Computed values

With hybrid DFT (HSE06), we obtain for S on Si's site in diamond cubic Si [Fd-3m] (charge +1, spin 1/2, about Td symmetry, nucleus: Si with 4 Si at 2.35 to 2.36 Å, 3.86 Å from the atom with the most spin, mean of 12 alike) (remark: the isotropic part lacks core polarization) an isotropic ²⁹Si hyperfine parameter A_iso of -3.76 MHz and an anisotropic HF interaction constant b for ²⁹Si (defined by A∥ = a + 2b) of -0.43 MHz.
Calculations on the Ag_Si defect in 4H-silicon carbide [P63mc, #186] (4H polytype, charge +1, spin 1, on the hexagonal site of Si, about C1 symmetry, nucleus: Si with 4 C at 1.85 to 1.88 Å, 1.85 Å from the atom with the most spin) with hybrid DFT (HSE06) (remark: the isotropic part lacks core polarization) yield an isotropic ²⁹Si hyperfine parameter A_iso of 10.7 MHz and an anisotropic HF interaction constant b for ²⁹Si (defined by A∥ = a + 2b) of 0.19 MHz.